Computed values

MgLuIn3Ga3 (P-4m2); PBEsol; a: 4.413 angstrom; length of lattice vector c: 8.500 angstrom; mass per unit volume: 7.553 g/cm3; average nearest-neighbor distance ⟨dNN⟩: 3.021 angstrom
tetragonal C₂ScTlZn (P4̄m2), with the lattice vectors of ScZnInC₂; r2SCAN (remark: doubtful); near-Fermi-level density of states (DOS, window half-width ≈ 0.2 eV): 0.068 states/eV per atom
tetragonal PSbSnZn₂ (P4mm); LDA; near-Fermi-level density of states (DOS, window half-width ≈ 0.2 eV): 0.351 states/eV per atom
H-phase CSTi₂; PBEsol; near-Fermi-level density of states (DOS, window half-width ≈ 0.2 eV): 0.237 states/eV per atom